Simulation summary

1. In substituted for one Ta atom 3.7 Å beneath the N-terminated (101̄1) surface of ε-TaN: BEEF-vdW on rescaled rev-vdW-DF2 geometries (remark: the same calculation in rev-vdW-DF2 missed its lab check on pure metals; metastable, as a structure with a displaced host atom lies lower) E_form(In_Ta) with respect to InH₃(g) − 3/2 H₂(g) and solid Ta 3.01 eV
2. Al₇BN₈ (Cm), K-for-B substitution, chemically ordered alloy: DD-RSH-CAM shortest K–N bond length, q = 0 2.37 angstrom, off-center distance of the K dopant, charge state 0 0.06 angstrom, shortest K–N bond length, q = -1 2.35 angstrom, off-center distance of the K dopant, charge state -1 0.10 angstrom, shortest K–N bond length, q = -2 2.44 angstrom, off-center distance of the K dopant, charge state -2 0.12 angstrom